DFT results

Task: estimate the PBEsol ΔSCF on HSE06 geometries result for an O atom (bonded to 1 Al at 1.82 Å and 2 Zr at 2.05 to 2.18 Å; 1.7 Å from the defect's centre; 1.3 Å into the amorphous ZrO2 from the interface) at an O vacancy (charge +1; spin moment 1 μB; 1.7 Å into the amorphous ZrO2 from the interface) in a stack of amorphous ZrO₂ film on amorphous Al₂O₃ (remark: atoms' shifts narrowly missed their lab check; one small model of the interface; the mean of any spin-split line; includes a wider rearrangement of the stack; the carrier is trapped on other atoms nearby).
Answer: ΔE_B(O 1s) relative to the same atom in the defect-free system -0.20 eV

Q: What does r²SCAN+rVV10//rev-vdW-DF2 give for the reaction Sc(MeCp)* + H* → Sc* + MeCpH* on Al/Sc-terminated Al3Sc(111) (MeCpH: 1-methylcyclopentadiene) (remark: the same calculation in rev-vdW-DF2 missed its lab check; only an estimate, as no saddle converged)?
A: The activation energy relative to the separately adsorbed reactants is 2.94 eV.

Task: estimate the r²SCAN+rVV10 on rescaled r²SCAN geometries result for O trapped at a vacancy of Rh in rhodium silicide RhSi (Pnma) (remark: not checked against measurements).
Answer: log₁₀ c_v for 50% O trapping at 100 °C (c_v in vacancies per host atom) -40.4, log₁₀ c_v for 50% O trapping at 400 °C (c_v in vacancies per host atom) -22.5 and log₁₀ c_v for 50% O trapping at 800 °C (c_v in vacancies per host atom) -14.1

Task: estimate the binary-encounter-Bethe (BEB) theory on Hartree-Fock orbitals with an ωB97M-V threshold result for gaseous SnH3(vinyl) (name: trihydrido(vinyl)tin) (remark: not checked against measurements).
Answer: total electron ionization cross section at 100 eV 9.26 Å², total electron ionization cross section at 200 eV 6.99 Å², total electron ionization cross section at 500 eV 3.95 Å² and total electron ionization cross section at 1000 eV 2.36 Å²

Q: What does scalar-relativistic MP2 give for the isolated neutral Ne–Rb diatomic system (lowest electronic state found, head-on collision, by centre-of-mass energy) (remark: not checked against measurements)?
A: The internuclear separation at closest approach for E = 1 eV is 2.154 angstrom, the internuclear separation at closest approach for E = 3 eV is 1.866 angstrom, the internuclear separation at closest approach for E = 10 eV is 1.545 angstrom, the internuclear separation at closest approach for E = 30 eV is 1.230 angstrom, the internuclear separation at closest approach for E = 100 eV is 0.906 angstrom and the internuclear separation at closest approach for E = 300 eV is 0.681 angstrom.

Task: estimate the HSE06 on r²SCAN geometries result for Ni on Ga's site at the threading edge (a-type) dislocation in gallium nitride GaN (P6₃mc) (Burgers vector 1/3⟨11-20⟩, line along [0001], glide plane (1-100), core structure: 5/7 ring, one defect per 10.4 Å of line) (remark: the same calculation in r2SCAN missed its lab check in Si).
Answer: E_bind to the dislocation, positive when bound, E_F at 51% of E_g from the valence band maximum, q_core = +1 and q_bulk = 0 2.08 eV and dislocation binding energy of the defect with charge 0, positive if attractive 2.03 eV

Q: What does a collision-limit estimate on ωB97M-V//PBE0-D3(BJ) with Lindemann falloff give for the gas-phase reaction CH3CCN(CH3)CH3 → CH3N(CH3)CCCH2 + H (remark: not checked against measurements)?
A: The log k upper limit (base 10, k in s⁻¹) at 300 °C and 100 Pa N₂ is -16.2.

Q: What does r²SCAN+rVV10 with PBEsol's Born charges and ε∞ give for nonstoichiometric perovskite SrTiO₃ missing 1 Sr and 1 O per 4-formula-unit supercell (lowest arrangement found, stress-free, space group P1, pseudocubic axes a ≤ b ≤ c, single domain at 0 K and fixed strain) (remark: this method missed its lab check; functionals disagree over twofold along one direction; functionals disagree on whether it's polar; the cell is polar, so this may be a frozen ferroelectric's response; omits the quantum motion that keeps real SrTiO3 non-polar)?
A: The average static dielectric constant is 40.3, the ε_a(0) is 36.5, the b-axis static k value is 64.5 and the static k value in the c direction is 19.8.